Simulation summary

| formula | symmetry | measured | method | result |
|---|---|---|---|---|
| RbCoZrSe3 | P21/m | - | r²SCAN+rVV10 | mh* (∥ b) 1.6 m_0; hole effective mass along a direction 2° from [101] 7.8 m_0 |
| Ga2Te3 | Imm2, #44 | Ga2Te3 (α, cubic, F-43m): hole mass 0.23 m_e | r²SCAN+rVV10 | effective mass of holes in the a direction 0.25 m_0; mh* along c 1.2 m_0; mh* (∥ b) 3.9 m_0 |